gaseous Mo(NMe2)2, name: bis(dimethylamido)molybdenum by r²SCAN-D4//ωB97X-D3(BJ) => ΔE_elec(triplet − quintet) 0.65 eV